Within r²SCAN, hexagonal Pt₅In in P-62m is found to have a lowest optical phonon at the zone centre (negative if imaginary) of 53.53 cm⁻¹.